the first transition state in the aqueous cleavage of the Zn-O bond of Zn(OH)(H2O)2-OZn(OH)(H2O)2 (a cluster model of an oxide of In, Ga, Zn or Sn, such as IGZO or ITO) by HO2⁻ (keeping its O-O bond), 3 further explicit waters, etchant at 1 mol/L, a path on which the metal first binds the new group; at this point: Zn-O forms and H transfer by ωB97M-V/SMD//B3LYP-D4 -> Zn-O Wiberg bond order (bond to the leaving group) 0.14, intrinsic atomic orbital charge on the central Zn 1.53 e, intrinsic atomic orbital charge on the leaving O -1.11 e, Zn-O Wiberg bond order (forming bond) 0.07